{"formula": "Ca2CuZn4Si3", "sg": "P-4m2", "xc": "r2SCAN meta-GGA", "avg. Bader vol. (Ca) [Å³]": 13.6, "avg. Bader vol. (Cu) [Å³]": 16.4, "avg. Bader vol. (Zn) [Å³]": 16.1, "avg. Bader vol. (Si) [Å³]": 22.0}
{"formula": "CaPd₃Ga₂", "sg": "P6/mmm", "xc": "r2SCAN meta-GGA", "avg. Bader vol. (Ca) [Å³]": 14.4, "avg. Bader vol. (Pd) [Å³]": 21.0, "avg. Bader vol. (Ga) [Å³]": 14.7}
{"formula": "Y6GeBi2Te3", "sg": "C2/m", "xc": "r²SCAN+rVV10", "avg. Bader vol. (Y) [Å³]": 17.1, "avg. Bader vol. (Ge) [Å³]": 37.1, "avg. Bader vol. (Bi) [Å³]": 42.7, "avg. Bader vol. (Te) [Å³]": 41.9}
{"formula": "NaCaGdF6", "sg": "P3", "xc": "r2SCAN meta-GGA", "avg. Bader vol. (Na) [Å³]": 8.4, "avg. Bader vol. (Ca) [Å³]": 11.0, "avg. Bader vol. (Gd) [Å³]": 13.2, "avg. Bader vol. (F) [Å³]": 13.2}
{"formula": "Sr₂V₃O₉", "sg": "P2₁/c", "xc": "r²SCAN+U", "avg. Bader vol. (Sr) [Å³]": 16.8, "avg. Bader vol. (V) [Å³]": 7.2, "avg. Bader vol. (O) [Å³]": 14.4}
{"formula": "C16H15Cl2NO2S", "sg": "P-1", "xc": "r²SCAN+rVV10", "avg. Bader vol. (C) [Å³]": 10.6, "avg. Bader vol. (H) [Å³]": 6.3, "avg. Bader vol. (O) [Å³]": 17.8, "avg. Bader vol. (N) [Å³]": 10.8, "avg. Bader vol. (S) [Å³]": 5.9, "avg. Bader vol. (Cl) [Å³]": 29.5}
{"formula": "1T-palladium diselenide", "xc": "r²SCAN+rVV10", "avg. Bader vol. (Pd) [Å³]": 15.8, "avg. Bader vol. (Se) [Å³]": 21.9}
{"formula": "Ba₄Au₃Al", "sg": "Pmm2", "xc": "r2SCAN meta-GGA", "avg. Bader vol. (Ba) [Å³]": 32.2, "avg. Bader vol. (Au) [Å³]": 39.4, "avg. Bader vol. (Al) [Å³]": 32.0}